Simulation summary

* (11-20) hexagonal CaAlAsO surface [P63mc, hexagonal], slab thickness = 9.7 Å: r²SCAN surface energy γ 0.9 J/m^2
* Sr2Ir [Fm-3m], (110) surface, 7.6 Å film: rev-vdW-DF2 (remark: doubtful: it includes the strain energy of another functional's geometry) surface energy γ 0.8 J/m^2
* (11-20) rhombohedral MgTi2C surface [R3m, rhombohedral], slab thickness = 4.6 Å: HSE (remark: doubtful: it includes the strain energy of another functional's geometry) surface energy γ 2.2 J/m^2
* TaMoSe4, Sb dopant on a Se site (next to 3 Ta) in a sheet, 1-in-24 replacement: SG4 (remark: doubtful: it includes the strain energy of another functional's geometry) substitution energy E_sub 2.2 eV
* Co5Si3 [P63/mcm]: PBEsol+DMFT maximum PM-phase persistent d-shell moment 0.375 Bohr magnetons, largest instantaneous d-shell magnetic moment 1.407 Bohr magnetons
* orthorhombic Ta2NbW13 [Amm2, orthorhombic]: r²SCAN mean nearest-neighbour (NN) distance of niobium for a coordination number of 8 2.776 angstrom
* tetragonal Ta2W2VC5 [I4/mmm, tetragonal], neutral O interstitial defect, 50-atom supercell: r²SCAN (remark: doubtful: the cells may differ in a second way, such as a distortion that only some of them made, so their differences needn't come from the stated change) largest host-atom relaxation distance 0.291 angstrom
* (111) cubic RhIn2 surface [Fm-3m, cubic], slab thickness = 3.6 Å: r2SCAN+SOC calculated electronic band gap 0.0 eV
* WPt2 [Immm], Ag substituting for W, 1 in 9: r²SCAN a 2.774 angstrom, cell length b 3.956 angstrom, unit cell dimension c 8.344 angstrom, average bond length at the dopant site (12 nearest neighbors) 2.821 angstrom, relative change in volume per atom 0.609 %
* (010) marcasite-type OsTe2 surface, slab thickness = 6.4 Å: GGA-PBEsol surface energy γ 1.2 J/m^2
* monoclinic Ca2CrPO7 [Cm, monoclinic], neutral Ca vacancy, 33-atom supercell: HISS calculated occupied-unoccupied gap 1.677 eV, total spin moment ms of the cell 1 Bohr magnetons, maximum spin magnetic moment on a single atom 0.812 Bohr magnetons
* monoclinic Ti2VO5 [C2/c, monoclinic], Sn dopant on a Ti site, 1-in-8 replacement: r2SCAN+rVV10 calculated occupied-unoccupied gap 0.051 eV